Formula, Symmetry, System, Theory, Cell volume per atom [A^3/atom]
Sr2PbSnO6, "I4/m, No. 87", -, DFT (r2SCAN), 14.1
InAlAsSb, "Pmm2, No. 25", -3% biaxial strain in the (100) plane, DFT-PBE, 28.2
SrPbO2, "R-3m, No. 166", at 4 GPa, DFT-PBEsol, 16.5
Mo4SSe5Te2, "P3m1, No. 156", +0.8% biaxial strain in the (0001) plane, PBE+D3(BJ), 20.6
Sn4GeSi3, "R3m, No. 160", -0.5% biaxial strain in the (0001) plane, GFN1-xTB (tight binding), 27.6
PbSnTe2, Pmm2, -, CHGNet 0.3.0 (machine-learned potential), 34.6
TiPtSe4, "P2_1/m, No. 11", -, DFT (LDA), 20.6
CdSSe4, "Pmn2_1, No. 31", -, DFT-PBEsol, 32.6